Calculated properties

Q: What does r2SCAN meta-GGA give for Al2 As1 In1 N1 P1 (#6)?
A: The optical reflectivity at a wavelength of 589 nm is 25.80 %, the real refractive index (589 nm) is 3.042, the extinction coefficient at 589 nm is 0.250, the real refractive index (193 nm) is 1.820 and the extinction coefficient at 193 nm is 2.356.

Q: What does r2SCAN meta-GGA give for YAsTe (Pnma) (+3% shear strain between [001] and [100]) (remark: doubtful: the cells may differ in a second way, such as a distortion that only some of them made, so their differences needn't come from the stated change)?
A: The optical reflectivity at a wavelength of 589 nm is 40.20 %, the real refractive index (589 nm) is 3.562, the extinction coefficient at 589 nm is 1.736, the real refractive index (193 nm) is 1.407 and the extinction coefficient at 193 nm is 2.204.

Task: estimate the DFT (PBEsol) result for HfPd4Sn3 (R-3m) (on the lattice of HfPd4Al3).
Answer: optical reflectivity at a wavelength of 589 nm 56.14 %, real refractive index (589 nm) 3.798, extinction coefficient at 589 nm 3.409, real refractive index (193 nm) 2.232 and extinction coefficient at 193 nm 2.113

Q: What does r2SCAN meta-GGA give for Mo1 Ru5 (#65) (at 1.5 GPa)?
A: The optical reflectivity at a wavelength of 589 nm is 70.97 %, the real refractive index (589 nm) is 3.686, the extinction coefficient at 589 nm is 5.369, the real refractive index (193 nm) is 0.751 and the extinction coefficient at 193 nm is 2.632.

In experiments on SnSe2 (P-3m1), the refractive index is 2.88 (at 589 nm, least principal value).
Q: What does DFT (PBEsol) give for SnSe2 (Pbcn)?
A: The optical reflectivity at a wavelength of 589 nm is 43.75 %, the real refractive index (193 nm) is 0.921 and the extinction coefficient at 193 nm is 1.843.

Task: estimate the rev-vdW-DF2 result for In4 S2 Se3 Te1 (#6) (at 3 GPa).
Answer: optical reflectivity at a wavelength of 589 nm 37.23 %, real refractive index (589 nm) 3.860, extinction coefficient at 589 nm 0.990, real refractive index (193 nm) 1.646 and extinction coefficient at 193 nm 2.175

Q: What does r2SCAN meta-GGA give for Ag2 Cu3 Pd1 Sn6 (#156)?
A: The optical reflectivity at a wavelength of 589 nm is 77.07 %, the real refractive index (589 nm) is 1.975, the extinction coefficient at 589 nm is 5.059, the real refractive index (193 nm) is 0.903 and the extinction coefficient at 193 nm is 1.893.

Task: estimate the r2SCAN meta-GGA result for Mn3 Nb1 Ti2 (#123) (-1.5% uniaxial strain along [001]).
Answer: optical reflectivity at a wavelength of 589 nm 56.95 %, real refractive index (589 nm) 5.073, extinction coefficient at 589 nm 3.203, real refractive index (193 nm) 0.744 and extinction coefficient at 193 nm 2.689

Task: estimate the DFT (PBEsol) result for C5 Mo2 Si2 V1 (#156).
Answer: optical reflectivity at a wavelength of 589 nm 35.86 %, real refractive index (589 nm) 2.579, extinction coefficient at 589 nm 1.809, real refractive index (193 nm) 1.828 and extinction coefficient at 193 nm 1.763

Task: estimate the HSE06 hybrid DFT result for Bi1 Cs1 H1 In1 (#156) (-2% biaxial strain in the (0001) plane).
Answer: optical reflectivity at a wavelength of 589 nm 24.51 %, real refractive index (589 nm) 2.880, extinction coefficient at 589 nm 0.454, real refractive index (193 nm) 1.184 and extinction coefficient at 193 nm 1.786

Task: estimate the DFT (PBEsol) result for tetragonal spinel ZnV2O4.
Answer: optical reflectivity at a wavelength of 589 nm 25.37 %, real refractive index (589 nm) 1.667, extinction coefficient at 589 nm 1.350, real refractive index (193 nm) 2.457 and extinction coefficient at 193 nm 1.369

Task: estimate the rSCAN result for Mo4 Ta1 W5 (#123) (+1.5% biaxial strain in the (001) plane).
Answer: optical reflectivity at a wavelength of 589 nm 58.19 %, real refractive index (589 nm) 3.748, extinction coefficient at 589 nm 3.648, real refractive index (193 nm) 1.137 and extinction coefficient at 193 nm 3.256